PBE+D3(BJ) gives LiCH3Se3 in Pna21 (remark: doubtful) a mh* (harmonic average over directions) of 1.858 mₑ.

PBEsol predicts that B3AlN2P2 in P3m1 has a mh* (harmonic average over directions) of 0.385 mₑ, a Voigt–Reuss–Hill shear modulus of 133.0 GPa, an E_VRH of 326.2 GPa, an elastic stiffness c11 of 370.2 GPa and an elastic stiffness c12 of 146.9 GPa.

r²SCAN predicts that GaBN2 in R3m has a mh* (harmonic average over directions) of 0.562 mₑ.

PBE gives HfZrPb2O6 in P4mm (+0.5% equibiaxial strain in (001)) a mh* (harmonic average over directions) of 0.648 mₑ, an E_strain of 0.422 meV/atom and a mean in-plane stress σ∥ (positive = tensile) of 1.122 GPa.